crystal; system; theory; result
layered hexagonal (held flat) Al0.67Sc0.33N with Zn on 2.08% of the cation sites and O on 2.08% of the anion sites; stress-free, one quasi-random Al31Sc16ZnN47O cell; r2SCAN+rVV10; "Bader charge of Al (average) 2.51 e; Bader charge of Sc (average) 1.89 e; Bader charge of Zn (average) 1.10 e; Bader charge of N (average) -2.29 e; Bader charge of O (average) -1.47 e"
P42/nmc-phase Hf0.25Zr0.75O2 whose cation sites are 6.25% Al and whose O sites are 1.56% vacant, the vacancies compensating the dopant; no applied stress, one SQS realization with cell contents Zr23Hf7Al2O63; r2SCAN+rVV10; "Bader charge of Al (average) 2.58 e; Bader charge of Zr (average) 2.69 e; Bader charge of Hf (average) 2.73 e; Bader charge of O (average) -1.37 e"